DFT results

Crystal, Space group, System, Method, Remark, Result
adsorbate-free Sb-terminated Si(001) surface with 2×1 periodicity, -, "neutral Sn atom on Si's site, periodic surface cell, 2.36 nm²", r2SCAN+rVV10, this method missed its lab check, "ΔE(9→2), negative when favorable -0.35 eV; E(layer 3, between dimer rows) − E(layer 9) -0.30 eV; E(layer 4, between dimer rows) − E(layer 9) -0.21 eV; energy of the atom in the fourth layer under a dimer row relative to the ninth layer 0.13 eV; E_seg(9→6), negative = favourable -0.01 eV"
HgCd2, No. 139, relaxed using the r2SCAN functional, LAK + Boltzmann transport with a constant relaxation time, the same calculation in r2SCAN missed its lab check on Hall coefficients for a constant mean free path; the mean Hall coefficient's sign depends on the scattering that is assumed, "ordinary RH (B ∥ a, B → 0, 295 K) -0.265 ×10⁻¹⁰ m³/C; low-field ordinary Hall coeff. (295 K, B ∥ c, n-type negative) -0.812 ×10⁻¹⁰ m³/C; ordinary Hall coefficient R0 in the weak-field limit at 295 K, averaged over directions (negative for electron-like carriers) -0.448 ×10⁻¹⁰ m³/C"
two-atom system of uncharged As and Sn in free space, -, lowest unrestricted SCF solution located, scalar-relativistic r2SCAN, -, ⟨S²⟩ at 0.7 Å 0.76; ⟨S²⟩ at 0.8 Å 0.75; ⟨S²⟩ at 0.9 Å 0.75; ⟨S²⟩ at 1 Å 0.75; ⟨S²⟩ at 1.1 Å 0.75; ⟨S²⟩ at 1.2 Å 0.75
"amorphous mixed oxide of indium, gallium and zinc in the atomic proportions 2:2:1", -, "O atom (bonded to 2 Ga and 1 Zn; 3.81 Å from the defect) at interstitial H (charge +1; as a hydroxyl; nearest metals Ga at 2.4 Å, In at 2.5 Å, Zn at 2.8 Å, Ga at 2.9 Å and In at 3.4 Å)", DFT-r2SCAN, such values missed their lab check; a learned potential made the glass, ¹⁷O C_Q 5.04 MHz; quadrupolar asymmetry 0.56
"Si-doped polar orthorhombic (Pca2_1) HfO2 with Si on 6.25% of cation sites, the dopants filling adjacent cation planes normal to the polar phase's c axis in turn", -, "Hf30Si2O64 simulation cell under stress-free conditions, homogeneous 180° switching through the Pbcm structure with oxygen crossing the metal-atom planes", DFT-r2SCAN, not checked against measurements, ΔEsw (switching barrier) 219.9 meV per formula unit; energy difference between the reversed and initial states at fixed dopant positions 0.1 meV per formula unit; half the switched polarization along c 77.7 μC/cm2
CCHCHCHCCHC* dissociation to CCHCCHCHCC* + H* at the (10-11) surface of ruthenium, -, -, rev-vdW-DF2, -, "d(C–H) at the transition state for the bond being cleaved 1.69 angstrom; magnitude of the imaginary frequency at the transition state in the rigid-slab approximation 889 cm⁻¹; Bader charge on the adsorbate in the transition state (net) -1.59 e; ZPE correction to Ea,fwd -0.16 eV"
gaseous BH2N(CH3)2, -, 10 Pa in 100 Pa of N2, unimolecular rate theory on CCSD(T)//PBE0-D3(BJ), the same calculation in ωB97M-V missed its lab check on main-group rates; faster routes may be missing, "upper-limit log10 k_tot (k_tot in s⁻¹), single-step unimolecular dissociation, all channels, 100 °C -32.6; upper-limit log10 k_tot (k_tot in s⁻¹), single-step unimolecular dissociation, all channels, 200 °C -21.4; upper-limit log10 k_tot (k_tot in s⁻¹), single-step unimolecular dissociation, all channels, 300 °C -14.2; upper-limit log10 k_tot (k_tot in s⁻¹), single-step unimolecular dissociation, all channels, 400 °C -9.1; conservative (lower-bound) decomposition temperature, total one-step unimolecular rate of 0.01 s⁻¹ 630 °C"
charge-compensated Y-doped tetragonal ZrO2 (P42/nmc) with Y on 6.25% of cation sites and vacancies on 1.56% of O sites, -, "epitaxially strained to the (111) plane of the polar phase at +2% biaxial strain, in its own lowest-energy orientation, single Zr30Y2O63 SQS", r2SCAN+rVV10, "this method missed its lab check; the tetragonal cell is distorted, and is tetragonal only on average", total energy relative to the ferroelectric orthorhombic (Pca2_1) film -9.4 meV per formula unit
normal Si-Si bond near the interface between SiO2 and Si0.5Ge0.5(001) strained to the Si lattice constant, -, "1.4 Å into the Si0.5Ge0.5 from interface 1, at a site bonded to 1 Ge + 1 O + 2 Si, Fermi level at the VBM of Si0.5Ge0.5", HISS, one site in one model; not checked against measurements, energy to form charge state +2 from the neutral as-built site 2.07 eV; energy to form charge state 0 from the neutral as-built site 0.09 eV; energy to form charge state -1 from the neutral as-built site 1.22 eV
amorphous Ga-Zn-O with Ga:Zn = 1:1, -, "Zn atom (neighbours O at 1.98, 1.99 and 2.02 Å; H at 1.93 Å; nearest metal Ga at 2.92 Å; 1.77 Å from the defect) at an O vacancy holding one H (charge 0; as H on metal; the missing O was bonded to 2 Ga and 1 Zn; nearest metals Zn at 1.8 Å, Ga at 1.9 Å, Ga at 2.1 Å, Zn at 3.4 Å and Ga at 3.5 Å)", HSE06 on r2SCAN geometries, a learned potential made the glass; this form is never the stable one in HSE06, s-orbital spin population in the atom's PAW sphere 0.015 electrons; atomic p spin population (PAW sphere) 0.014 electrons; local d spin magnetization in the PAW sphere 0.012 electrons
InGaZnO4 in the R3m structure with 25% Sb occupancy of the Zn positions (dopant density 3.1×10²¹ cm⁻³), -, "ordered uncharged dopants of point symmetry m, crystal with separate gallium and zinc layers, r2SCAN-optimized lattice of the undoped material, spin-orbit effects ignored", LAK on r2SCAN geometries, not checked against measurements; its carriers are neither clearly free nor bound; the valence band edge is ill-defined, mean energy of the Sb p level in the conduction band (above the valence band edge) 5.19 eV; bottom of the Sb p level in the conduction band (above the valence band edge) 4.58 eV; top of the Sb p level in the conduction band (above the valence band edge) 5.69 eV; filling of the Sb p level in the conduction band 0.0 %; share on Sb of the Sb p level in the conduction band 37 %
H-covered GaP(001)-2×2, -, "reaction InCH3(g) + H* → InH(CH3)* (insertion in a surface bond) at a surface P atom, one H per dimer, 1.18 nm² cell", transition-state theory on r2SCAN+rVV10, not checked against measurements, "common logarithm of the barrier-crossing frequency per free site, in s⁻¹, from the gas at 1 Torr and 400 °C 3.6; common logarithm of the barrier-crossing frequency per free site, in s⁻¹, from the gas at 1 Torr and 550 °C 3.5; common logarithm of the barrier-crossing frequency per free site, in s⁻¹, from the gas at 1 Torr and 700 °C 3.4; base-10 logarithm of the rate constant (s⁻¹) at 400 °C, with the adsorbed state as the initial state 9.5; base-10 logarithm of the rate constant (s⁻¹) at 550 °C, with the adsorbed state as the initial state 10.2; base-10 logarithm of the rate constant (s⁻¹) at 700 °C, with the adsorbed state as the initial state 10.7"